Calculated properties

With DFT (r2SCAN), we obtain for Os2Y5O12 (C2/m) a formation enthalpy of -2.98 eV atom⁻¹. With DFT (r2SCAN), we obtain for Bi4Pd3Ca2 (I4/mmm) a formation enthalpy of -0.59 eV atom⁻¹. With r²SCAN+U, we obtain for CrBaTeO6 (C2) a formation enthalpy of -2.08 eV atom⁻¹. Calculations on Ti3InC4 (Pm-3m) with DFT (r2SCAN) yield a formation enthalpy of -0.16 eV atom⁻¹. Calculations on HfTeS (P3m1) with optB86b-vdW yield a formation enthalpy of -1.22 eV atom⁻¹. Calculations on InPt4La (F-43m) with DFT (r2SCAN) yield a formation enthalpy of -0.89 eV atom⁻¹. With DFT (r2SCAN), we obtain for AlZn16Na2 (R3m) a formation enthalpy of -0.05 eV atom⁻¹. Calculations on SnZnNi6 (Fm-3m) with DFT (r2SCAN) yield a formation enthalpy of -0.10 eV atom⁻¹. With hybrid DFT (HSE06), we obtain for Cd2GeSiP4 (I-4) a formation enthalpy of -0.22 eV atom⁻¹. Calculations on double perovskite TaAlSr2O6 (Fm-3m) with r²SCANh yield a formation enthalpy of -3.39 eV atom⁻¹. Calculations on Ti3ZrC4 (Cmmm) with DFT (r2SCAN) yield a formation enthalpy of -0.93 eV atom⁻¹. With DFT (r2SCAN), we obtain for V2Tb2O7 (Fd-3m) a formation enthalpy of -3.25 eV atom⁻¹. Calculations on VMg2O3 (I4/mmm) with DFT (r2SCAN) yield a formation enthalpy of -2.73 eV atom⁻¹. Calculations on TaBO4 (I41/amd) with PBE0 yield a formation enthalpy of -2.82 eV atom⁻¹. With DFT (r2SCAN), we obtain for YZnPO (R-3m) a formation enthalpy of -2.09 eV atom⁻¹. With hybrid DFT (HSE06), we obtain for Ti4Bi4SrO15 (Cmc21) a formation enthalpy of -2.36 eV atom⁻¹.